Calculated properties

With PBE, we obtain for L10 NiFe(110) (7.1 Å slab) (remark: doubtful) a spin polarization near the Fermi level of -71.38 %.
Calculations on the (110) surface of Fe2CoPd (P4/mmm) (7.8 Å film) with BLYP (remark: doubtful) yield a spin polarization near the Fermi level of -57.49 %.
With optB86b-vdW, we obtain for the (111) surface of L12 MnZn3 (Pm-3m) (8.8 Å film) (remark: not the ground state; doubtful) a spin polarization near the Fermi level of -25.68 %.
Calculations on the (110) surface of NiCu (C2/m) (4.8 Å film) with PBE yield a spin polarization near the Fermi level of -71.53 % and a largest atomic spin magnetic moment of 0.532 Bohr magnetons.